Al3HfN3Zr5 (space group Cm); r2SCAN; avg. NN distance at the Al site (13 neighbors) 3.148 Å